First-principles data

Compound  Space group  Method  Result
tetragonal Co$_{4}$Pd$_{5}$Ni$_{4}$  I4/m  EAM (force field)  VRH shear modulus G 49.92 GPa; polycrystalline Young's modulus (Hill) 136.1 GPa; stiffness matrix element C11 209.3 GPa; stiffness matrix element C12 135.5 GPa; stiffness matrix element C13 152.7 GPa; stiffness matrix element C33 197.6 GPa
tetragonal La$_{2}$Sc$_{2}$Ge$_{2}$N  I4/mmm  PET-OMat-S (machine-learned potential)  VRH shear modulus G 45.64 GPa; polycrystalline Young's modulus (Hill) 113.3 GPa; stiffness matrix element C11 152.5 GPa; stiffness matrix element C12 55.07 GPa; stiffness matrix element C13 33.89 GPa; stiffness matrix element C33 117.7 GPa
hexagonal CsMo$_{3}$Te$_{3}$  P6$_{3}$/m  PBEsol  VRH shear modulus G 15.51 GPa; polycrystalline Young's modulus (Hill) 39.09 GPa; stiffness matrix element C11 29.63 GPa; stiffness matrix element C12 14.26 GPa; stiffness matrix element C13 10.20 GPa; stiffness matrix element C33 169.9 GPa
tetragonal Ti$_{8}$Ta$_{4}$CoNi$_{3}$  I4/mmm  MACE-MPA-0 (machine-learned potential)  VRH shear modulus G 35.87 GPa; polycrystalline Young's modulus (Hill) 99.87 GPa; frequency of the highest optical mode at Γ in the computed cell 243.0 cm-1; enthalpy of mixing ΔH$_{mix}$ from the P4/mmm end members Ti$_{2}$TaNi and Ti$_{2}$TaCo 1.333 meV/atom; ν$_{VRH}$ 0.392; aggregate compressional wave velocity V$_{P}$ 4.742 km/s
trigonal BeS (beryllium sulfide)  P$\bar{3}$m1  PET-OMat-S+D3(BJ) (machine-learned potential)  VRH shear modulus G 22.77 GPa; polycrystalline Young's modulus (Hill) 58.29 GPa; stiffness matrix element C11 171.9 GPa; stiffness matrix element C12 52.43 GPa; stiffness matrix element C13 7.72 GPa; stiffness matrix element C33 37.50 GPa
CuAg5As2S8  C2  PET-MAD-S 1.6 (machine-learned potential)  VRH shear modulus G 13.08 GPa; polycrystalline Young's modulus (Hill) 36.43 GPa; frequency of the highest optical mode at Γ in the computed cell 373.3 cm-1; enthalpy of mixing ΔH$_{mix}$ from the I$\bar{4}$2m end members Cu$_{3}$AsS$_{4}$ and Ag$_{3}$AsS$_{4}$ 1.329 meV/atom; ν$_{VRH}$ 0.393; aggregate compressional wave velocity V$_{P}$ 3.936 km/s
TaNbNi  Fddd  MACE-MPA-0 (machine-learned potential)  VRH shear modulus G 56.40 GPa; polycrystalline Young's modulus (Hill) 155.2 GPa; ν$_{VRH}$ 0.376; aggregate compressional wave velocity V$_{P}$ 4.965 km/s; polycrystalline transverse sound velocity 2.214 km/s; Θ$_{D}$ (elastic) 295.1 K
rhombohedral PtNi$_{6}$  R$\bar{3}$  EAM (force field)  VRH shear modulus G 77.98 GPa; polycrystalline Young's modulus (Hill) 206.8 GPa; stiffness matrix element C11 327.6 GPa; stiffness matrix element C12 146.2 GPa; stiffness matrix element C13 122.9 GPa; stiffness matrix element C33 347.2 GPa
tetragonal Mg$_{4}$ZnSe$_{5}$  I$\bar{4}$m2  PET-OMat-S (machine-learned potential)  VRH shear modulus G 17.05 GPa; polycrystalline Young's modulus (Hill) 45.54 GPa; stiffness matrix element C11 74.35 GPa; stiffness matrix element C12 24.29 GPa; stiffness matrix element C13 39.04 GPa; stiffness matrix element C33 61.71 GPa
monoclinic ZrSiS$_{4}$  P2/m  rVV10  VRH shear modulus G 21.38 GPa; polycrystalline Young's modulus (Hill) 54.36 GPa; enthalpy of mixing ΔH$_{mix}$ from the P$\bar{3}$m1 end members SiS$_{2}$ and ZrS$_{2}$ 130.1 meV/atom; ν$_{VRH}$ 0.271
monoclinic HfNbTa$_{6}$C$_{4}$  Cm  PET-OMAD-S (machine-learned potential)  VRH shear modulus G 102.9 GPa; polycrystalline Young's modulus (Hill) 265.5 GPa; frequency of the highest optical mode at Γ in the computed cell 687.7 cm-1; enthalpy of mixing ΔH$_{mix}$ from the C2/m end members NbTa$_{3}$C$_{2}$ and HfTa$_{3}$C$_{2}$ -3.055 meV/atom; ν$_{VRH}$ 0.291; aggregate compressional wave velocity V$_{P}$ 4.985 km/s
monoclinic Al$_{4}$Se$_{5}$S  Cm  PET-OMat-S+D3(BJ) (machine-learned potential)  VRH shear modulus G 21.66 GPa; polycrystalline Young's modulus (Hill) 54.31 GPa; frequency of the highest optical mode at Γ in the computed cell 448.4 cm-1; enthalpy of mixing ΔH$_{mix}$ from the Cmc21 end members Al$_{2}$S$_{3}$ and Al$_{2}$Se$_{3}$ 8.959 meV/atom; ν$_{VRH}$ 0.254
tetragonal Y$_{3}$Sc$_{4}$N$_{7}$  I4mm  PBEsol  VRH shear modulus G 141.2 GPa; polycrystalline Young's modulus (Hill) 338.2 GPa; stiffness matrix element C11 374.1 GPa; stiffness matrix element C12 91.85 GPa; stiffness matrix element C13 91.47 GPa
orthorhombic Cd$_{3}$Zn$_{2}$Se$_{2}$Te$_{3}$  Imm2  Stillinger-Weber (force field)  VRH shear modulus G 21.99 GPa; polycrystalline Young's modulus (Hill) 57.57 GPa; ν$_{VRH}$ 0.309; aggregate compressional wave velocity V$_{P}$ 3.717 km/s; polycrystalline transverse sound velocity 1.954 km/s; Θ$_{D}$ (elastic) 211.6 K
W2Mo3Se10  Cm  PET-OMAD-S+D3(BJ) (machine-learned potential)  VRH shear modulus G 46.68 GPa; polycrystalline Young's modulus (Hill) 115.3 GPa; ν$_{VRH}$ 0.235
MnFe2Co2  Fmmm  MEAM (force field)  VRH shear modulus G 70.83 GPa; polycrystalline Young's modulus (Hill) 188.2 GPa; ν$_{VRH}$ 0.328; aggregate compressional wave velocity V$_{P}$ 5.824 km/s; polycrystalline transverse sound velocity 2.944 km/s; Θ$_{D}$ (elastic) 434.6 K